Computed values

SevenNet-l3i5 (machine-learned potential) gives Ca2PtO4 (space group Cmmm) a frequency of the lowest Γ-point optical mode (negative values denote imaginary frequencies) of 124.0 cm-1.

DFT (r2SCAN) gives the Y-Li-Al compound Y₃LiAl₂ (space group P4/mmm, tetragonal) a frequency of the lowest Γ-point optical mode (negative values denote imaginary frequencies) of 83.46 cm-1.